DFT results

We ran DFT (r2SCAN) on BaZnCd3 (I4mm, tetragonal) (fixed BaZnIn3 cell) and found that its D(E) averaged from about 0.2 eV below to about 0.2 eV above E_F is 0.670 states/eV per atom.
We ran OFR2 on VNi2Al (Fm-3m, cubic) and found that its D(E) averaged from about 0.2 eV below to about 0.2 eV above E_F is 0.877 states/eV per atom and its mean magnitude of the group velocity on the Fermi surface is 2.390 10⁵ m/s.